| Formula | Space group | Functional | Surface energy γ [J m⁻²] |
|---|---|---|---|
| Ti<sub>3</sub>AlC<sub>2</sub>(10-10) surface | P6<sub>3</sub>/mmc | r²SCAN | 2.14 |